| formula | system | functional | remark | result |
|---|---|---|---|---|
| Cu2O(100) with 5.6 bridging OH/nm² (model of native copper oxide) | reaction Ru(cymene)(chd) → Ru(cymene)* + chd (with one of the surface's OH pulled off it and onto the Ru in the product's settled form; Ru(cymene)(chd) = (1,3-cyclohexadiene)(p-cymene)ruthenium), 1.43 nm² surface unit cell | optB88-vdW//r2SCAN+rVV10 | r2SCAN+rVV10 missed its lab check on barriers; a higher saddle may lie on the way; a lower path may exist; crowded by its periodic images; the saddle may be that of another motion | reaction barrier from the adsorbed state 2.33 eV |
| hydroxylated α-quartz SiO2(0001) (9.7 geminal silanols/nm²) | etch step (*O)2SiF2 + NH3(g) → (*O)SiF2(NH2) + *OH (NH3 breaking the Si-O back bond), 1.44 nm² supercell | rev-vdW-DF2//r2SCAN+rVV10 | r2SCAN+rVV10 missed its lab check on barriers; a higher saddle may lie on the way | activation energy Ea with respect to the adsorbed reactant state 1.61 eV; E(TS) − E(separated reactants) 0.82 eV; activation energy of the reverse reaction 0.27 eV |
| Si(111) with every top Si atom bearing a single H | etch step I(g) → I (on the site's own Ge), with the surface's Ge-I parted (the first reaction of I• near the Ge-Si back bond of (*Si)GeI3), surface unit cell of 1.15 nm² | HSE06-D3(BJ)//r2SCAN+rVV10 with a ωB97M-V cluster correction | r2SCAN+rVV10 missed its lab check on barriers; a barrierless path may exist; another bond may react more easily; its electronic state is in doubt; semilocal DFT tends to lower or remove radicals' barriers | energy barrier from the adsorbed state 1.43 eV; Ea,rev 1.46 eV |
| a-WO3 with 4.1 OH/nm² (W native oxide model) | reaction Ru(C6H6)(chd) → C12H13Ru* + H* (by C-H scission; Ru(C6H6)(chd) = (benzene)(1,3-cyclohexadiene)ruthenium), 1.46 nm² surface unit cell | HSE06-D3(BJ)//r2SCAN+rVV10 | r2SCAN+rVV10 missed its lab check on barriers; a lower path may exist; one patch of a glass that a learned potential made | reaction barrier from the adsorbed state 1.50 eV; apparent barrier (transition state vs. separated reactants) 0.58 eV |
| adsorbate-free Ge(100) with p(2×2) dimer buckling | reaction GeH4 → GeH3* + H*, 1.28 nm² surface unit cell | HSE06-D3(BJ)//r2SCAN+rVV10 | r2SCAN+rVV10 missed its lab check on barriers; a lower path may exist | reaction barrier from the adsorbed state 0.74 eV; apparent barrier (transition state vs. separated reactants) 0.23 eV |
| unpassivated Al(111) surface | reaction Ru(dmbd)(CO)3 → Ru(dmbd)(CO)2* + CO* (dissociative adsorption; dmbd = 2,3-dimethylbutadiene), surface cell area 1.10 nm² | r2SCAN+rVV10 | this method missed its lab check on barriers; a higher saddle may lie on the way | energy barrier measured from the adsorbed state 0.53 eV; apparent activation energy (TS relative to the separated reactants) 0.13 eV; reverse reaction barrier 0.55 eV; energetic span δE, max(Ej − Ei) with state j after state i 0.53 eV |
| a-Si3N4 surface bearing 4.3 NH2 groups and 4.3 NH groups per nm² | reaction N-H* + Hf(OiPr)4 → N-Hf(OiPr)3* + iPrOH (Hf(OiPr)4 = tetraisopropoxohafnium) at a full inhibitor layer of acetylacetone (enol) (bound by Hacac + NH2* → C5H7O2* + NH3; 3.4 per nm²), 1.16 nm² surface unit cell | HSE06-D3(BJ)//r2SCAN+rVV10 | not checked against measurements; crowded by its periodic images; from a constrained structure, not a true saddle; its edge-sharing tetrahedra may be unusually reactive; one patch of a glass that a learned potential made; the slab has a lower form | reaction barrier from the adsorbed state 5.77 eV |
| monoclinic ZrO2(-111), hydroxylated (4.5 bridging OH per nm²) | reaction Ru(EtCp)(NC4H4) → Ru(NC4H4)* + EtCp* (Ru(EtCp)(NC4H4) = (ethylcyclopentadienyl)(pyrrolyl)ruthenium), 1.33 nm² surface unit cell | HSE06-D3(BJ)//r2SCAN+rVV10 | r2SCAN+rVV10 missed its lab check on barriers | reaction barrier from the adsorbed state 3.06 eV; apparent barrier (transition state vs. separated reactants) 1.19 eV |